DFT results

At the HSE06 level, Sc5Co4Cu (P4/mmm) shows a calculated energy band gap of 0.00 eV.

According to HSE06, BaGaAs (P3m1) has a calculated energy band gap of 0.50 eV.

According to HSE06, NiCu$_2$Al$_3$ (Cmmm) has a calculated energy band gap of 0.00 eV.

According to HSE06, half-Heusler NaCdAs has a calculated energy band gap of 0.26 eV.

At the HSE06 level, CaO$_2$ (Immm) (at 10 GPa) shows a calculated energy band gap of 4.17 eV.

According to TM, Ca3AsFBr2 (P4/mmm) has a calculated energy band gap of 1.80 eV.

According to optB86b-vdW, Li$_3$Cr$_2$MoO$_6$ (C2/m) (remark: doubtful) has a calculated energy band gap of 1.21 eV.

At the HSE06 level, TiRhAs (F$\bar{4}$3m) (+2% uniaxial strain along [111], other dimensions held) shows a calculated energy band gap of 1.60 eV.

At the HSE06 level, ZrRh$_3$ (R$\bar{3}$m) shows a calculated energy band gap of 0.00 eV.

At the HSE06 level, Co$_3$SiAl$_2$ (P4/mmm) shows a calculated energy band gap of 0.00 eV.

According to MS-PBEl, Br (P2$_1$/c) has a calculated energy band gap of 1.48 eV.

At the HSE12s level, Sn$_3$S$_2$Se$_4$ (P$\bar{3}$m1) (+4.5% biaxial strain in the (0001) plane) shows a calculated energy band gap of 1.22 eV.